## HfMoN2 (Pmmn)
DFT-HSE06 results
formation energy from the elements: -0.95 eV per atom

## InLuMg<sub>2</sub>Y<sub>2</sub> (P-3m1, trigonal), -1.5% biaxial strain in the (0001) plane
DFT-r2SCAN results
average volume per atom: 25.6 Å^3/atom

## ordered Ge<sub>0.5</sub>Si<sub>0.5</sub>O<sub>2</sub> (C222<sub>1</sub>, orthorhombic)
DFT-r2SCAN results
average volume per atom: 14.3 Å^3/atom

## B<sub>2</sub>BaIr<sub>3</sub> (P6/mmm, hexagonal)
DFT-HSE06 results
electronic density of states near the Fermi level (within about 0.2 eV): 0.144 states/eV per atom

## BNbO<sub>4</sub> (I-4, tetragonal)
DFT-r2SCAN results
min. optical phonon freq. at Γ (imag. as negative): -31.48 cm-1

## AlIn<sub>5</sub>P<sub>6</sub> (P3m1, trigonal)
PET-MAD-S 1.6 (machine-learned potential) results
remark: without LO-TO splitting
highest-frequency Γ mode without LO–TO splitting: 436 cm-1

## HfRuIrGa (F-43m)
TM results
formation energy from the elements: -0.83 eV per atom

## YAl3O6 (R3)
BLYP results
computed minimum vertical band gap: 4.967 eV

## FeLaMnSi<sub>2</sub> (I-4m2, tetragonal)
DFT-PBEsol results
formation energy from the elements: -0.60 eV per atom

## C<sub>2</sub>SiZr (P3m1, trigonal), -1.2% biaxial strain in the (0001) plane
QSGW results
computed band gap: 1.01 eV

## Si3GeS4Se4 (P1)
rVV10 results
formation energy from the elements: -0.49 eV per atom

## Li4HF3 (Pm-3m)
r2SCAN+D4 results
average volume per atom: 7.9 Å^3/atom

## ordered Mg<sub>0.4</sub>Zn<sub>0.6</sub>O (I-4m2, tetragonal), at 1.5 GPa
PET-OMAD-S+D3(BJ) (machine-learned potential) results
average volume per atom: 11.5 Å^3/atom

## AlAs<sub>2</sub>In<sub>2</sub>Sb (P3m1, trigonal)
SCAN+rVV10 results
formation energy from the elements: -0.25 eV per atom

## ZrAuGa (F-43m)
DFT (LDA) results
bulk modulus: 142 GPa

## Co<sub>3</sub>Ga<sub>2</sub>Ge (Cmmm, orthorhombic)
MACE-MPA-0 (machine-learned potential) results
remark: without LO-TO splitting
highest-frequency Γ mode without LO–TO splitting: 243 cm-1

## MgRu<sub>4</sub>Zr (F-43m, cubic), on the lattice of MgZrCo4
DFT-PBEsol results
computed band gap: 0.00 eV

## GaHfRh<sub>2</sub> (I4/mmm, tetragonal)
mBEEF results
electronic density of states near the Fermi level (within about 0.2 eV): 0.240 states/eV per atom
mean Fermi speed: 7.534 10⁵ m/s

## CsAuHgTe2 (Cmme)
DFT (LDA) results
formation energy from the elements: -0.43 eV per atom

## Cd<sub>2</sub>PbPtSr (I4mm, tetragonal)
DFT-HSE06 results
bulk modulus: 49 GPa

## In<sub>2</sub>Sb<sub>2</sub>Se<sub>3</sub>Te<sub>3</sub> (Pm, monoclinic)
DFT (LDA) results
remark: doubtful: it includes the strain energy of another functional's geometry
formation energy from the elements: -0.22 eV per atom

## thallium(I) hexafluorophosphate (TlPF<sub>6</sub>) (R-3m, rhombohedral), +1.6% biaxial strain in the (0001) plane, other dimensions held
DFT-r2SCAN results
remark: doubtful: two programs disagree under PBEsol
min. Tl–1NN distance: 3.049 angstrom
longest Tl–X distance (X = first-shell neighbor): 3.062 angstrom

## FeNi<sub>7</sub> (Fm-3m, cubic)
MACE-MPA-0 (machine-learned potential) results
formation energy from the elements: -0.03 eV per atom

## MoPt<sub>2</sub>Zn (P4/mmm, tetragonal)
DFT-PBEsol results
average volume per atom: 14.5 Å^3/atom

## B<sub>4</sub>Mo<sub>2</sub>Ti (Immm, orthorhombic)
DFT-r2SCAN results
average volume per atom: 9.5 Å^3/atom

## AsGa<sub>6</sub>P<sub>2</sub>Sb<sub>3</sub> (P3m1, trigonal), +3.6% uniaxial strain along [0001]
DFT-r2SCAN results
computed band gap: 0.00 eV

## TiCoCuIn (F-43m)
OFR2 results
computed band gap: 0.00 eV

## rutile magnesium difluoride (P4<sub>2</sub>/mnm, tetragonal)
PET-MAD-S 1.6 (machine-learned potential) results
isotropic average of the lattice thermal conductivity tensor at room temperature: 22.45 W m-1 K-1
phonon thermal conductivity perpendicular to the c-axis at room temperature: 18.67 W m-1 K-1
lattice thermal conductivity parallel to c (300 K): 30.01 W m-1 K-1
mean κ<sub>lat</sub> of the monoisotopic crystal at room temperature: 22.82 W m-1 K-1
experiment: thermal conductivity = 15 W/(m K) (293 K), thermal conductivity = 21 W/(m K) (single crystal, in the basal plane), thermal conductivity = 21 W/(m K) (rutile, single crystal, along c, 300 K)

## ordered AlAs<sub>0.25</sub>Sb<sub>0.75</sub> (I-42m, tetragonal)
DFT (LDA) results
remark: without LO-TO splitting
highest-frequency Γ mode without LO–TO splitting: 357 cm-1

## silver aluminum disulfide (AgAlS<sub>2</sub>) (R-3m, rhombohedral), +2% biaxial strain in the (0001) plane
HSE06+BSE results
refractive index at 589 nm including excitonic effects: 2.861
experiment: unstrained AgAlS2 (chalcopyrite, I-42d): refractive index = 2.3

## Al<sub>2</sub>NP (Pmn2<sub>1</sub>, orthorhombic), +1.5% biaxial strain in the (001) plane
evGW0@r2SCAN results
computed minimum vertical band gap: 1.559 eV

## chalcopyrite ZnSiP2 (I-42d), -1% uniaxial strain along [110]
DFT-HSE06 results
average volume per atom: 18.9 Å^3/atom